Computed values

homogeneous gas reaction VOCl3 + CH3OH → V(CH3O)(OH)Cl3 (addition route) by r²SCAN-D4//ωB97X-D3(BJ) (remark: not checked against measurements) => enthalpy change from reactants to products at 298 K 17.7 kJ mol⁻¹
gas-phase abstraction pathway from MoF6 + SiH3 to MoF5 + SiH3F by PBE0-D3(BJ)//ωB97X-D3(BJ) (remark: the same calculation in ωB97M-V missed its lab check on transition metals' reaction enthalpies) => enthalpy change from reactants to products at 298 K -251.3 kJ mol⁻¹